Simulation summary

Compound	Symmetry	Case	Functional	Average DOS within approximately ±0.4 eV of the Fermi level [states/eV per atom]
monoclinic Ge3Si5Ti3Zr	#3	Al_Ge defect (next to 2 Ge, 7 Si, 3 Ti and 2 Zr), site fraction 1/9	GAM	0.395
tetragonal C3N3Ti4V2	#99	v_V (q = 0) defect (next to 5 C and 1 N), 48-atom simulation cell	TM	0.386